Calculated properties

Crystal & Space group & System & Method & Remark & Result \\
\hline
W$_{5}$Ta & P4/mmm, #123 & +2% biaxial strain in the (001) plane, other dimensions held & EAM (force field) & - & strain-induced change in total energy 25.16 meV/atom; average in-plane normal stress (+ tensile, − compressive) 11.88 GPa \\
Li$_{2}$YScTe$_{4}$ & P$\bar{1}$, #2 & - & BLYP & doubtful: it includes the strain energy of another functional's geometry & ΔE vs. P2/m order 55.81 meV/atom \\
Zr4RhGa & P4/mcc & - & DFT-PBEsol & - & ΔE$_{f}$ -0.52 eV atom⁻¹ \\
W2Ru3Ni & Cm & +2.4% biaxial strain in the (100) plane & DFT-PBEsol & - & calculated band gap 0.00 eV \\